Calculated properties

* wurtzite AlN alloyed with Y at 25% of cation sites, where Y-containing and Y-free basal cation planes alternate, Al$_{36}$Y$_{12}$N$_{48}$ cell at zero stress, most favorable ferroelectric switching path found without constraints in 48 formula units: HSE06 on r²SCAN+rVV10 geometries (remark: not checked against measurements) ferroelectric switching barrier 58.3 meV per formula unit
* amorphous InGaZnO_x (In/Ga/Zn molar ratio 4/1/1), In atom (bonded to 6 O; 3.73 Å from the defect) at interstitial H (charge -1; as H on metal; nearest metals Zn at 1.7 Å, In at 1.9 Å, In at 3.1 Å, Zn at 3.2 Å and In at 3.2 Å): LAK on r²SCAN geometries (remark: such values missed their lab check, which had only other elements; a learned potential made the glass; usually not the lowest form at this charge) ¹¹⁵In quadrupole coupling C_Q (eQV_zz/h) 111 MHz
* non-crystalline ZrF$_{4}$, reaction ZrI2* + F* + SiI4(g) → ZrI3* + SiFI3(g) at a top Zr atom (originally bonded to 6 F), simulation cell with a 1.39 nm² cross-section parallel to the surface: ωB97M-V//r²SCAN+rVV10 (remark: not checked against measurements; one site of one small amorphous model) energy change on ligand uptake 0.23 eV
* pristine Cu$_{2}$O(111) surface, top Cu atom (originally bonded to 1 O) carrying 1 Cl and 1 PMe3 (the surface has 1 H on its O atoms), simulation cell with a 1.24 nm² cross-section parallel to the surface: r²SCAN+rVV10 (remark: a state may be metastable; its electronic state is in doubt) net Bader charge on the Cu atom 0.48 e, total Bader charge of the ligands -0.32 e, outward displacement Δz of the copper atom 2.37 angstrom, shortest bond length between the Cu atom and the surface 2.06 angstrom, remaining surface coordination of the Cu atom, ligands excluded 1
* hydrolytic cleavage of the indium–arsenic bond of the InAs model compound In(OH)$_{2}$(H$_{2}$O)-AsH$_{2}$ by H2O in an aqueous medium, 2 extra explicit H2O, pure water, hydrolysis reaction: B3LYP-D4/C-PCM (remark: this method missed its lab check; the metal has fewer neighbors than in many solids, so may react far more easily than its film; the metal may hold too few waters; ωB97M-V's barriers on metals are below measured ones) rise in G at 25 °C evaluated between the same two points as the ωB97M-V barrier 102.2 kJ mol⁻¹
* CH$_{3}$O adsorbed on Ru(0001) with a precoverage of 2.0 CH$_{2}$CHCHCH$_{2}$ nm⁻², 1.02 nm² of surface per periodic cell: optB88-vdW//rev-vdW-DF2 (remark: the same calculation in rev-vdW-DF2 missed its lab check on clean surfaces) E$_{f}$ [CH$_{4}$(g)/H$_{2}$O(g)/H$_{2}$(g) reference] 0.40 eV, change in E$_{ads}$ with respect to the pristine surface (positive = less strongly bound) 0.12 eV
* bilayer of α-In2Se3-type In2Te3 (fourfold side down) on α-In2Se3-type In2Te3 (fourfold side up) in AcBbA CbBaC stacking, stacking sequence read from the bottom up, capital letters denote anions: LDA (remark: not checked against measurements) energy relative to AcBbA BaAcB stacking -18.44 meV per unit cell, interlayer spacing d (between the facing atomic planes) 2.971 angstrom, in-plane rigid-layer mode frequency 14.6 cm⁻¹, interlayer breathing frequency ω$_{LB}$ in the rigid-layer model 19.0 cm⁻¹
* amorphous InGaZnO_x (In/Ga/Zn molar ratio 3/1/1), O atom (bonded to 2 In and 1 Zn; 3.80 Å from the defect) at an O vacancy (charge +2; the missing O was bonded to 2 In and 1 Ga; nearest metals Ga at 1.7 Å, In at 2.1 Å, In at 2.3 Å, In at 3.2 Å and Ga at 3.3 Å): r²SCAN (remark: not checked against measurements; a learned potential made the glass; without the cell's charged background, about 0.2 eV higher per unit of positive charge; with the core hole its sign may differ) initial-state O 1s core-level binding energy shift relative to the O average in the defect-free film -0.88 eV, O 1s binding energy shift without final-state effects, relative to the same atom in the absence of the defect -0.18 eV
* the reaction Al(C2H5)3Br* → Al(C2H5)3* + Br* on Al-terminated D023-ZrAl3(110): rev-vdW-DF2 (remark: this method missed its lab check) E$_{a}$ from the adsorbed reactant 0.43 eV
* copper (space group Fm$\bar{3}$m), randomly distributed I_Cu substitutional defects, N$_{defects}$/N$_{sites}$ = 2.9/100, static ions, directional average: r²SCAN + Kubo-Greenwood on PBEsol geometries residual (zero-temperature) resistivity 22.0 μΩ cm, ρ$_{res}$/c (c = defect concentration) 7.6 μΩ cm per % of sites
* gold cluster (n = 6) on a bare RuO$_{2}$(110) substrate, most favorable lying-down configuration: GGA-PBEsol (remark: the slab's magnetism may be an artefact) closest Au···Au contact within the cluster 2.55 angstrom, shortest adsorbate–O(surface) distance 2.15 angstrom, net Bader charge of the cluster 1.01 e, net Hirshfeld spin moment of the cluster 0.0 μ_B, E$_{adh}$, frozen free-cluster reference (positive = bound) 6.39 eV
* reaction Ir(cod)(Cp)* → Ir(Cp)* + cod* on Ir(211) precovered with 5.5 H per nm², 1.82 nm² cell, cod: 1,5-cyclooctadiene: harmonic transition-state theory on RPBE//rev-vdW-DF2 (remark: the barrier may be far too high, as the path may not begin at the reactant's lowest pose; DFT didn't follow the whole path; may be too fast, as any rise to the separated fragments isn't counted) log10 γ (reaction probability per gas-phase collision with the surface, no blocking by the layer, 300 °C) -11.1